Calculated properties

| Compound | Space group | System | Method | Remark | Enthalpy of formation [eV/atom] | expt. |
|---|---|---|---|---|---|---|
| NbCo₂Ni | R3̄m | - | vdW-DF2 | doubtful: it includes the strain energy of another functional's geometry | -0.16 | - |
| K₂NaH₃Cl₆ | C2/m | - | PET-OMAD-S (machine-learned potential) | - | -1.27 | - |
| Zr4V8W4C7N | Fmm2 | - | r²SCAN | - | -0.45 | - |
| ordered BaMg₀.₂₅Cd₀.₇₅ | Im3̄m | - | r²SCAN | - | -0.27 | - |
| Lu₂CAt₂ | P3̄m1 | isolated sheet, 1 layer | r2SCAN+D3(BJ) | - | -1.09 | - |
| Ta₂Mo₂CN₃ | P3m1 | - | PET-OMat-S (machine-learned potential) | - | -0.57 | - |
| CrB-type ZrSi | - | - | r²SCAN | - | -0.99 | ZrSi (phase not stated): formation enthalpy -147.8 kJ/mol, or -0.7659 eV/atom |
| Zr₃TaSe₈ | R3̄m | isolated sheet, 1 layer | PET-OMAD-S (machine-learned potential) | doubtful: it includes the strain energy of another functional's geometry | -1.17 | - |
| Pb₄SeS₂ | C2/m | - | GGA-PBEsol | - | -0.36 | - |
| Ti₄InAg₅Al₆ | Fmmm | - | GGA-PBEsol | - | -0.24 | - |
| CuAuBi₂Te₆ | Cm | - | r²SCAN | - | -0.10 | - |
| CoGa₂ | P4/mmm | - | AM05 | doubtful: it includes the strain energy of another functional's geometry | -0.33 | - |